Computed values

With HSE, we obtain for the point defect S_Br in SrKBrI₂ (Cmcm) (x_S = 16.7%) a computed widest band gap in the vicinity of the Fermi level of 2.964 eV, a computed energy separation between the highest filled and lowest empty states of 1.788 eV, a net μ_spin per cell of 1 Bohr magnetons and a largest single-site spin moment (m_max) of 0.800 Bohr magnetons.
With HSE, we obtain for the PbRaTeO₆(112̄0) surface (P312) (8.3 Å slab) a γ_surf of 0.89 J m-2.
With r²SCAN, we obtain for the point defect v_Mg⁰ in Pd₄MgSb (C2/m) (36-atom host supercell) a DOS near E_F (about ±0.4 eV) of 0.390 states/eV per atom.
Calculations on a 2D sheet of Ga₃In₅Te₄Se₄ (Cm) (2-layer) with LDA (remark: doubtful) yield an electron affinity (EA) of 4.50 eV.
Calculations on InAgMg₂S₄ (I4̄2m) with GGA-PBEsol yield an enthalpy of formation of -0.93 eV per atom.
Calculations on the Zr₄AsN₂S(112̄0) surface (P6̄m2) (8.4 Å slab) with vdW-DF2 yield a work function φ of 3.78 eV.
With HSE, we obtain for the YAsS(010) surface (Pnma) (7.5 Å slab) an electron affinity (EA) of 4.21 eV.
With N12, we obtain for a (112̄0) thin film of NiCo₂TaSi₅ (about 8 Å thick, orientation given in the ordered crystal's axes, with platinum in place of the outermost cobalt) a work function φ of 4.41 eV.
With GGA-PBEsol, we obtain for Ru₂TaGe (I4/mmm) a frequency of the lowest Γ-point optical mode (negative values denote imaginary frequencies) of 118.3 cm⁻¹.
With HSE, we obtain for the point defect Co_Sn in NaCl-type tin selenide (x_Co = 6.25%) a largest single-site spin moment (m_max) of 2.523 Bohr magnetons.
With PBEsol0, we obtain for the point defect Te_Cd⁰ in Zn₃CdSe₂Te₂ (R3m) (32-atom host supercell) a computed widest band gap in the vicinity of the Fermi level of 1.634 eV and a computed energy separation between the highest filled and lowest empty states of 1.634 eV.
Calculations on Se substituting for Cl (6-fold site) in Cs2InCl5 (P4/mmm) (1 in 20) with r²SCAN+D3(BJ) yield a net μ_spin per cell of 1 Bohr magnetons and a largest single-site spin moment (m_max) of 0.603 Bohr magnetons.
Calculations on the point defect W_Mg in dimagnesium carbide (Fm3̄m) (1/32 substitution) with MACE-MPA-0 (machine-learned potential) yield a substitution energy of -0.38 eV.
Calculations on Au substituting for Ni in Ni2GeO4 (Fd-3m) (1 in 8) with PBEsol+U (remark: doubtful: the moment doesn't fit the electron count, so bands are partly filled on this k-mesh) yield a net μ_spin per cell of 14.37 Bohr magnetons and a largest single-site spin moment (m_max) of 1.738 Bohr magnetons.
With r²SCAN, we obtain for the Ni₄LaGe₂(101) surface (I4/mcm) (10.5 Å slab) a γ_surf of 1.47 J m-2.
Calculations on the vanadium digermanide(100) surface (I4/mmm) (8.1 Å slab) with GGA-PBEsol yield a γ_surf of 2.02 J m-2.